Simulation summary

DFT-r2SCAN run on Ce2Cu2In in P4/mbm (remark: the magnetic order is undecided) finished: magnetic moment = 0.00 μ_B/atom
VASP (PBEsol with hybrid band edges) run on SnS doped to 10^19.72 cm⁻³ with sodium, grown at 550 °C in 10^−2 bar of hydrogen with the anion chemical potential a fraction 1 of the way from the anion-poor to the anion-rich limit, and subsequently annealed at 250 °C (remark: hydrogen from H2 or its compound with the anion, whichever gives it the lower chemical potential) finished: log₁₀ of the hole density in cm⁻³ = 19.76, log10 of the compensating charge concentration in cm⁻³ = 14.12, supersaturation Δμ = -0.235 eV
DFT-r2SCAN run on Ir3Si(112) surface in I4/mcm finished: workfunction = 5.10 eV
DFT-PBEsol run on F on a 3-fold site in a 4 nm HfO2 film over a 1 nm SiO2 interfacial layer with a +0.2 V dipole layer finished: equivalent oxide thickness = 1.90 nm
DFT-PBEsol run on GaInAs2 strained by +0.9% and capped with MgZnCd2Se4, cation layer first finished: abs(ε_barrier) = 0.120 %
DFT-r2SCAN run on CdSO4 in I-42m finished: heat of formation = -1.52 eV/atom [measured: CdSO4 (Pmn21): formation enthalpy -926.17 kJ/mol (298 K)]
DFT-r2SCAN run on Ti2Nb3Ge3 in Cmcm finished: heat of formation = -0.61 eV/atom
DFT-r2SCAN run on Ca2H3Br in P-3m1 finished: volume = 15.0 Å^3/atom
DFT-PBE run on LaRhAs(110) surface in I4_1md finished: specific surface energy = 0.97 J m-2
HSE (33% exact exchange) defect energies in mass action run on solid solution of 10 mol% CdTe in ZnTe, P-doped at a level of 10^19.12 cm⁻³, grown under hydrogen (10^0 bar, 1000 °C, anion share 0.33) and thermally annealed at 400 °C finished: log₁₀ of the hole density in cm⁻³ = 19.12, log10 of the compensating charge concentration in cm⁻³ = 16.74, supersaturation Δμ = -0.163 eV
r2SCAN+rVV10 run on wurtzite ZnSe finished: D_calc = 5.34 g cm⁻³, ΔE vs. competing phases = -490 meV/atom, cohesive energy = 3.02 eV/atom [measured: density 5.266 g/cm³ (wurtzite); ZnSe (F-43m): cohesive energy 2.58 eV per atom (bulk 3D crystal)]
DFT-r2SCAN run on Tm5Pd2Pb in I4/mcm finished: D_calc = 10.63 g cm⁻³, ΔE vs. competing phases = 17 meV/atom, density of states at the Fermi level = 0.78 per eV per atom